DFT results

When the gas-phase dissociative electron attachment e⁻ + SiF3O → SiOF2⁻ + F is calculated with PBE0-D3(BJ)//ωB97X-D3(BJ) (remark: not checked against measurements), the thermodynamic threshold (T = 0 K) is 2.54 eV. We ran HSE06-D3(BJ)//r2SCAN+rVV10 on the reaction O-H* + Ru(tmm)(CO)3 → O-Ru(CO)3(tmm·H)* (Ru(tmm)(CO)3 = tricarbonyl(trimethylenemethane)ruthenium) at a full inhibitor layer of bis(dimethylamino)dimethylsilane (bound by SiMe2(NMe2)2 + H* → SiC4H12N* + C2H7N; 3.1 per nm²), less one molecule per cell, on amorphous Ta2O5 film surface with an areal OH density of 4.7/nm² (slab cell with a surface area of 1.27 nm²) (remark: not checked against measurements; from a constrained structure, not a true saddle; one patch of a glass that a learned potential made; the slab has a lower form) and found that its ETS − E(separated reactants) is 0.68 eV, its reaction barrier from the adsorbed state is 1.24 eV and its inhibitor-induced shift in transition-state energy (inhibited minus uninhibited surface, each at its best site) is 0.55 eV. We ran r2SCAN-D4//ωB97X-D3(BJ) on the gas-phase ion-pair formation e⁻ + InMe3(PMe3) → InMe3⁻ + PMe3⁺ + e⁻ (remark: not checked against measurements) and found that its thermodynamic threshold (T = 0 K) is 7.92 eV. When one impact of a neutral 35 eV Ar atom on clean W(110) surface (incident along the normal, on a line that passes 0.87 Å from W at the top and 0.84 Å from W 2.1 Å below the top, slab at 0 K) is calculated with r2SCAN molecular dynamics (remark: not checked against measurements; one trajectory, not a mean), the number of substrate bonds left broken is 0.00. When rock salt AlN with In on 16.7% of the cation sites (stress-free, one quasi-random Al40In8N48 cell) is calculated with r2SCAN+rVV10, the unit-cell volume per cation site is 18.02 Å³. When a vacancy of Si in α-quartz SiO2 in P3221 (net spin 1 μB at charge -3 and 0 μB at charge -4, in a metastable form at charge -3) is calculated with DD-r2SCAN (remark: an unsure charge correction), the (3-/4-) CTL above the VBM is 7.08 eV and the (3-/4-) CTL below the CBM is 3.50 eV. We ran transition-state theory on rev-vdW-DF2//r2SCAN+rVV10 on the reaction RuO4 → RuO4* (in which the surface's Si-N bond parts) at a full inhibitor layer of trichloro(propyl)silane (bound by Si(nPr)Cl3 + H* → SiC3H7Cl2* + HCl; 2.6 per nm²), less one molecule per cell, on a-Si3N4 with an areal density of 4.3 per nm² for NH2 and 4.3 per nm² for NH (cell footprint 1.16 nm², gas pressure set to 10 Pa) (remark: not checked against measurements; a structure isn't fully relaxed; from a constrained structure, not a true saddle; its edge-sharing tetrahedra may be unusually reactive; its electronic state is in doubt; one patch of a glass that a learned potential made; the final products' energy is unknown; the slab has a lower form; with estimated vibrations) and found that its log10 of the net rate per site in s⁻¹ at 150 °C, ignoring competing reactions is -37.6, its log10 of the net rate per site in s⁻¹ at 250 °C, ignoring competing reactions is -30.2 and its log10 of the net rate per site in s⁻¹ at 350 °C, ignoring competing reactions is -25.2. When the gas-phase dissociative electron attachment e⁻ + NbCl3 → NbCl2⁻ + Cl is calculated with r2SCAN-D4//ωB97X-D3(BJ) (remark: not checked against measurements; a ground state's spin is unsure), the thermodynamic threshold (T = 0 K) is 3.46 eV. When an O atom (neighbours Zn at 2.00 Å (which has 4 O), Zn at 2.07 Å (4 O), In at 2.09 Å (5 O), In at 2.19 Å (6 O); 3.06 Å from the defect) at an O vacancy (charge +1; the missing O was bonded to 1 In, 1 Ga and 1 Zn; nearest metals In at 1.9 Å, Zn at 2.2 Å, Ga at 2.8 Å, Zn at 3.1 Å and Zn at 3.3 Å) in non-crystalline In–Ga–Zn oxide with [In]:[Ga]:[Zn] = 1:1:4 is calculated with r2SCAN (remark: a learned potential made the glass; it may ionize in a larger cell; this form is never the stable one in HSE06), the integrated s spin density within the atom's PAW sphere is 0.007 electrons and the p-orbital spin population in the atom's PAW sphere is 0.045 electrons. When the CH3CH(CH2)CH3 detachment step on Al–Ni-terminated NiAl(110) (Al(CH3CH(CH2)CH3)2(acac)* → Al(CH3CH(CH2)CH3)(acac)* + CH3CH(CH2)CH3*) (acac: acetylacetonate) is calculated with harmonic transition-state theory on RPBE//rev-vdW-DF2 (remark: the reactant is unbound in this method, so this means little), the log10 of the rate constant of the forward reaction in s⁻¹ at 200 °C is 6.7, the log10 of the rate constant of the forward reaction in s⁻¹ at 300 °C is 7.9 and the log10 of the rate constant of the forward reaction in s⁻¹ at 400 °C is 8.8. When the gas-phase formation of WO(SiH3)Cl3 and SiH3Cl from WOCl4 and Si2H6 by silylation is calculated with PW6B95-D3(BJ)//ωB97X-D3(BJ) (remark: not checked against measurements), the ΔH_rxn at 298 K is -20.4 kJ/mol. We ran RPBE//rev-vdW-DF2 on the bond scission of adsorbed CF3C(O)CCOH that gives CF3C(O)CCO* and H* on iridium (211) (remark: not checked against measurements) and found that its ΔrE for separately adsorbed species is -0.61 eV.